Computed values

Mg3Hg2ZnS6 (P3m1) | GGA-PBEsol | electron band mass 0.13 m0
NaLuPoTe (P3m1), (3,3) superlattice | GGA-PBEsol | electron band mass 0.44 m0
ordered Hg0.375Zn0.625S (P3m1) | r²SCAN | electron band mass 0.14 m0
ZrSn2S5Se (Cm) | SCAN+rVV10 | electron band mass 0.91 m0
Li6Cl2I3Br (P1) | r²SCAN | electron band mass 0.42 m0
ordered Ga0.25Al0.75As0.5Sb0.5 (Cm) | DFT-LDA | electron band mass 0.10 m0
BaPtH2 (R-3m) | r²SCAN | electron band mass 0.40 m0
Sc2Al3N5 (Imm2) | GGA-PBEsol (remark: doubtful) | electron band mass 0.81 m0
TlZrS2Cl (P2_1/m) | BEEF-vdW (remark: doubtful) | electron band mass 1.11 m0
Y5GaN6 (P2/m) | r²SCAN | electron band mass 0.26 m0
KAlSiO4 (I-4) | vdW-DF-cx | electron band mass 0.51 m0
RbScTe2 (P63/mmc) | DFT-LDA | electron band mass 0.54 m0
PbMg4TeS2Se2 (Cm) | r²SCAN | electron band mass 0.50 m0
ordered AlP0.5As0.25Sb0.25 (Amm2) | r²SCAN | electron band mass 0.28 m0
LiMgSeI (R3m) | DFT-LDA | electron band mass 0.22 m0
LiLuPtSn (F-43m) | HISS+SOC (remark: doubtful) | electron band mass 0.93 m0
AgCuCdGeS4 (I-4) | DFT-LDA | electron band mass 0.07 m0
ScInN2 (Pmmn) | GGA-PBEsol | electron band mass 0.83 m0
KLiCdTe2 (I-4m2) | HSE | electron band mass 0.18 m0
Pb3SnSe3Te (R3m) | HSEsol (remark: doubtful) | electron band mass 0.12 m0
LiLuS2 (R-3m) | HSE | electron band mass 0.40 m0
TiIrZnAl (F-43m) | GGA-PBEsol | electron band mass 1.26 m0
ordered ZnAl1.5Ga0.5O4 (R-3m) | r²SCAN | electron band mass 0.34 m0
LiLu2O3H (Immm) | GGA-PBEsol | electron band mass 0.40 m0
ordered Hg0.75Zn0.25S0.5Se0.5 (Cmm2) | TASK | electron band mass 0.07 m0
TlHSe (Pm) | AK13 | electron band mass 0.51 m0
BaCaAuAs (F-43m) | r²SCAN | electron band mass 0.16 m0
Zn6ZrO8 (Fm-3m) | HSE | electron band mass 0.25 m0
Rb2TlTaSe4 (I-42m) | TM | electron band mass 1.01 m0
ZnTl2SiSe4 (I-42m) | r²SCAN | electron band mass 0.31 m0
Cs2Ag2HfSe2S2 (C2) | rSCAN | electron band mass 0.36 m0
ordered In0.5Al0.25Ga0.25S (C2) | r²SCAN | electron band mass 0.25 m0